{"compound": "Bi3ZnZr5", "space_group": "P63/mcm", "method": "r2SCAN", "average volume per atom [Å³ per atom]": 22}
{"compound": "LaKRb2Br6", "space_group": "P21/c", "method": "r2SCAN+rVV10 shifted to the HSE06 gap", "long-wavelength index of refraction": 1.67, "electronic part of the relative permittivity (ε_el)": 2.79, "index of refraction at 589 nm": 1.70, "optical birefringence (λ → ∞)": 0.007, "birefringence Δn at 589 nm": 0.007, "Abbe coefficient": 37}
{"compound": "C6H6FN", "space_group": "Pca21", "method": "r2SCAN+rVV10", "conduction-band density-of-states effective mass [m0]": 1.7, "N_c at 300 K [cm^-3]": 5.7e+19, "energy separation to the next conduction band [eV]": 0.00, "hole eff. mass [m0]": 3.2, "DOS effective mass m*_DOS (holes) [m0]": 4.0, "effective density of states in the valence band at 300 K [cm^-3]": 2e+20}
{"compound": "HfNI", "space_group": "R-3m", "method": "r2SCAN+rVV10", "abs(C_Q) for N [MHz]": 0.705, "highest N NQR frequency [MHz]": 0.529, "principal component of the electric field gradient at the iodine site [×10²¹ V/m²]": 18.3, "I-site field-gradient asymmetry parameter": 0.00, "abs(C_Q) for I [MHz]": 304, "highest I NQR frequency [MHz]": 91.3}